Computed values

Task: estimate the r²SCAN+rVV10 result for RaAs (space group P-62m).
Answer: nearest neighbours (As–As) 2.48 Å and nearest neighbours (Ra–As) 3.38 Å

Task: estimate the r2SCAN result for SmCu2Ge2 (space group I4/mmm).
Answer: bulk modulus 110 GPa

Task: estimate the r2SCAN result for Ta2MoPt (space group P4/mmm).
Answer: bulk modulus 253 GPa

Task: estimate the r²SCAN+rVV10 result for YAgS2 (space group R-3m).
Answer: mean Bader charge (Ag) 0.37 e, mean Bader charge (Y) 2.05 e and mean Bader charge (S) -1.21 e

Q: What does r2SCAN give for Sc3In2Ga (space group P4/mmm)?
A: The bulk modulus is 75 GPa.

Q: What does r2SCAN give for Mg2Pd3Au2 (space group C2/m)?
A: The interband ε2 (3 eV) is 9.5 and the interband ε2 (5 eV) is 4.9.

Task: estimate the r²SCAN+rVV10 result for CoTiTe2 (space group Cmce).
Answer: nearest neighbours (Co–Te) 2.50 Å and nearest neighbours (Co–Ti) 2.55 Å

Task: estimate the HSE06 result for InB5O8(OH)2 (space group C2).
Answer: calculated band gap 6.7 eV

Task: estimate the r2SCAN result for melilite-type Ba2CdGe2O7.
Answer: hole mass (in the ab plane) 6.1 m_e and hole mass (along c) 2.7 m_e

Q: What does r2SCAN give for AgScF5 (space group Immm)?
A: The distance to the next valence band of its spin is 0.25 eV.

Task: estimate the r2SCAN result for LaFe2AsN (space group Cmcm).
Answer: bulk modulus 123 GPa

Q: What does r2SCAN give for La4PdN2 (space group Cmcm)?
A: The mean Bader charge (La) is 1.35 e, the mean Bader charge (Pd) is -1.75 e and the mean Bader charge (N) is -1.81 e.